Calculated properties

Within r²SCAN, Ti<sub>2</sub>MnFeRuCu (space group P4/nmm) is found to have a max. atomic moment of 3.55 Bohr magnetons, a saturation magnetisation μ_0M_s of 0.00 T, a magnitude of the spin polarisation P at the Fermi energy of 0.00 % and an energy advantage of parallel spin alignment over the best alternative arrangement of -102 meV per magnetic atom. ordered Ga<sub>0.5</sub>Al<sub>1.5</sub>O<sub>3</sub> (space group R3) was studied in r²SCAN, where its average volume per atom equals 8.8 Å³ per atom. Within r2SCAN+U+rVV10, Mn<sub>2</sub>WO<sub>7</sub> (space group C2/c) is found to have a volumetric mass density of 6.76 g/cm3 and an energy above the lowest-energy combination of other phases of 55 meV/atom. Ba<sub>6</sub>AuScHf<sub>2</sub>Ti<sub>2</sub>O<sub>18</sub> (space group I4/mmm) was studied in r²SCAN, where its G-modulus equals 101 GPa and its Young's modulus of elasticity equals 251 GPa. Within r²SCAN, Ba<sub>3</sub>HfO<sub>5</sub> (space group P4/nmm) is found to have an average volume per atom of 17.9 Å³ per atom. Within r²SCAN, Sc<sub>5</sub>Ni<sub>2</sub>Bi (space group I4/mcm) (nonmagnetic calculation) is found to have a calculated E<sub>g</sub> of 0.00 eV. The (102) surface of MnGaAl2As4 (space group I-42m) was studied in r²SCAN, where its specific surface energy equals 0.75 J m-2. Within RPBE against the same mixture relaxed again, BeCrO<sub>3</sub> (space group Pmn2<sub>1</sub>) (compare: mixture) is found to have a ΔE<sub>RPBE</sub> vs. competing-phase mixture of 32 meV/atom. Within r2SCAN+DMFT at 600 K with a fixed double counting, Mo<sub>3</sub>Fe (space group Pm-3n) (double counting: fixed, bands: r2scan, kelvin: 600) is found to have a share of the density of states projected onto magnetic ions at the poorer gap edge in dynamical mean-field theory (0 if there is no gap or a wide band sets it) of 0.00 %. CoSnF<sub>7</sub> (space group P-1) was studied in r2SCAN+U+rVV10, where its calculated lowest direct bandgap equals 2.55 eV. AgZn2InSe4 (space group I-4) was studied in HSE, where its calculated lowest direct bandgap equals 1.44 eV. Within the RPA on formation and cohesion (on r2SCAN's orbitals), MnFeB (space group C2/m) (remark: from α-Mn) is found to have a formation energy E<sub>f</sub> at the RPA level of -0.23 eV atom⁻¹.